Calculated properties

DFT-r2SCAN run on MgZn2(AsO4)2 in P21/c finished: theoretical density = 4.20 g/cm³, E_hull (compound itself excluded from the hull) = -7 meV/atom, energy of cohesion = 4.32 eV/atom
DFT-r2SCAN run on Mn2Fe3Al4 in I4/mmm, no spin finished: theoretical density = 6.21 g/cm³, energy of cohesion = 3.92 eV/atom, DOS at the Fermi level = 1.082 per eV per atom
DFT-r2SCAN run on Ag2MgSiS4 in I-42m, #121 finished: theoretical density = 3.80 g/cm³, E_hull (compound itself excluded from the hull) = 29 meV/atom, energy of cohesion = 3.75 eV/atom
r²SCAN+U run on LuVO3 in Pnma, #62 finished: theoretical density = 8.31 g/cm³, E_hull (compound itself excluded from the hull) = -21 meV/atom
DFT-r2SCAN run on Gd3Ni6Al2 in Im-3m finished: theoretical density = 8.23 g/cm³, E_hull (compound itself excluded from the hull) = -16 meV/atom, energy of cohesion = 4.77 eV/atom, DOS at the Fermi level = 0.38 per eV per atom
DFT-r2SCAN run on Ta2Cr2C3 in R-3m finished: theoretical density = 10.63 g/cm³, E_hull (compound itself excluded from the hull) = 29 meV/atom, energy of cohesion = 6.90 eV/atom, DOS at the Fermi level = 0.24 per eV per atom
DFT-r2SCAN run on K2GeAs2 in Ibam, #72 finished: theoretical density = 3.23 g/cm³, E_hull (compound itself excluded from the hull) = -30 meV/atom, energy of cohesion = 2.78 eV/atom
DFT-r2SCAN run on CdIn2Pb3 in Cmmm finished: theoretical density = 9.41 g/cm³, energy of cohesion = 2.35 eV/atom, DOS at the Fermi level = 0.48 per eV per atom
DFT-r2SCAN run on BaLaGaO4 in P2_12_12_1, #19 finished: theoretical density = 6.33 g/cm³, E_hull (compound itself excluded from the hull) = -19 meV/atom, energy of cohesion = 5.87 eV/atom
r²SCAN+rVV10 run on Rb2GeF6 in P63mc finished: theoretical density = 4.21 g/cm³, E_hull (compound itself excluded from the hull) = -64 meV/atom, energy of cohesion = 4.28 eV/atom
r²SCAN+U+rVV10 run on La2MgNiO6 in R-3, #148 finished: theoretical density = 6.72 g/cm³, E_hull (compound itself excluded from the hull) = -18 meV/atom
DFT-r2SCAN run on LiMnHfSe4 in Imma, #74 finished: theoretical density = 5.68 g/cm³, E_hull (compound itself excluded from the hull) = 33 meV/atom, energy of cohesion = 4.27 eV/atom
DFT-PBEsol run on La2CdGe3 in Pnma finished: theoretical density = 6.95 g/cm³, E_hull (compound itself excluded from the hull) = 8 meV/atom, DOS at the Fermi level = 0.19 per eV per atom
DFT-r2SCAN run on HfCuGa in P6_3/mmc, #194 finished: theoretical density = 10.84 g/cm³, E_hull (compound itself excluded from the hull) = 44 meV/atom, energy of cohesion = 4.82 eV/atom, DOS at the Fermi level = 0.63 per eV per atom
DFT-r2SCAN run on Rb2Zn5As4 in Cmcm, #63 finished: theoretical density = 5.45 g/cm³, E_hull (compound itself excluded from the hull) = 4 meV/atom, energy of cohesion = 2.29 eV/atom
DFT-r2SCAN run on Zn2OSe in I-42d, #122 finished: theoretical density = 5.71 g/cm³, E_hull (compound itself excluded from the hull) = 102 meV/atom, energy of cohesion = 3.22 eV/atom